DFT results

* AsCsSe3 (space group P2_1, No. 4), (001) facet: r²SCAN r²SCAN adsorption energy of H2O -0.54 eV
* Co2Ni3Tb (space group Cmmm, No. 65), (010) facet: r²SCAN r²SCAN adsorption energy of H2O -0.84 eV
* MnPt4Cu3 (space group I4/mmm), (114) surface: r²SCAN r²SCAN adsorption energy of H2O -0.61 eV, r²SCAN adsorption energy of NH3 -0.95 eV, H2O adsorption energy minus NH3 adsorption energy with the r2SCAN meta-GGA functional 0.345 eV
* Ag8Al (space group I4/mmm, No. 139), (001) facet, slab: large: r²SCAN r²SCAN adsorption energy of H2O -0.46 eV, r²SCAN adsorption energy of NH3 -0.82 eV, H2O adsorption energy minus NH3 adsorption energy with the r2SCAN meta-GGA functional 0.35 eV
* Ni2TiO4 (space group Fd-3m), (100) surface: r²SCAN r²SCAN adsorption energy of H2O -1.30 eV, r²SCAN adsorption energy of NH3 -1.28 eV, H2O adsorption energy minus NH3 adsorption energy with the r2SCAN meta-GGA functional -0.023 eV
* SrCuSn2 (space group Cmcm): r²SCAN r²SCAN adsorption energy of H2O -0.85 eV, r²SCAN adsorption energy of NH3 -0.78 eV, H2O adsorption energy minus NH3 adsorption energy with the r2SCAN meta-GGA functional -0.067 eV
* Ag14InLi (space group Amm2, No. 38), (100) facet: r²SCAN r²SCAN adsorption energy of H2O -0.65 eV, r²SCAN adsorption energy of NH3 -0.74 eV, H2O adsorption energy minus NH3 adsorption energy with the r2SCAN meta-GGA functional 0.090 eV
* ZnOsO4 (space group Cmmm), (010) surface: r²SCAN r²SCAN adsorption energy of H2O -1.02 eV